Calculated properties

Cu [Fm-3m], F-H pair (F on Cu's site and interstitial H), 108-site supercell, 2.09 Å apart, sharing no host neighbours, H beside 3 Cu
functional: r2SCAN
nearest H–Cu separation: 1.65 Å